Computed values

- Rh3IrGe4 (space group Pm), neutral Rh-on-Ge antisite (site 4 of 4), 32-atom cell, from the pure elements: r2SCAN formation energy 2.75 eV